With GGA-PBE, we obtain for strontium lead chloride (SrPbCl4) [R-3m, No. 166] an average volume per atom of 29.2 Å³/atom.
With PET-MAD-S 1.6+D3(BJ) (machine-learned potential), we obtain for gallium aluminum oxide (Ga3AlO6) [Cm, No. 8] (-0.8% uniaxial strain along [010]) an average volume per atom of 10.1 Å³/atom.
With rev-vdW-DF2, we obtain for Pt3PdGeSi3 [Pm] (+1% biaxial strain in the (010) plane) a theoretical electronic band gap of 0.00 eV.
With HSE06@PBE, we obtain for rubidium gold selenide (RbAuSe) [Cmcm, No. 63] (+3% biaxial strain in the (001) plane) a theoretical electronic band gap of 2.57 eV.